{"formula": "amorphous InGaZnO4 quenched at 270 K/ps", "case": "In atom (bonded to 5 O; 2.57 Å from the defect) at interstitial H (charge +1; as a hydroxyl; nearest metals In at 2.6 Å, In at 2.7 Å, In at 2.8 Å, Ga at 2.8 Å and Zn at 2.9 Å)", "xc": "DFT-r2SCAN", "remark": "not checked against measurements; a learned potential made the glass; includes a lasting rearrangement of the glass; without the cell's charged background, about 0.2 eV higher per unit of positive charge; with the core hole its sign may differ", "initial-state In 1s core-level binding energy shift relative to the In average in the defect-free film [eV]": 0.42, "initial-state In 1s core-level shift (CLS) from the same atom's binding energy in the pristine structure [eV]": 0.20}
{"formula": "amorphous In-Ga-Zn-O (In:Ga:Zn = 2:1:1)", "case": "In atom (bonded to 6 O; 2.66 Å from the defect) at interstitial H (charge +1; as a hydroxyl; nearest metals Zn at 2.4 Å, Ga at 2.5 Å, In at 2.6 Å, In at 2.7 Å and In at 2.7 Å)", "xc": "DFT-r2SCAN", "remark": "not checked against measurements; a learned potential made the glass; without the cell's charged background, about 0.2 eV higher per unit of positive charge; with the core hole its sign may differ", "initial-state In 1s core-level binding energy shift relative to the In average in the defect-free film [eV]": -0.05, "initial-state In 1s core-level shift (CLS) from the same atom's binding energy in the pristine structure [eV]": 0.22}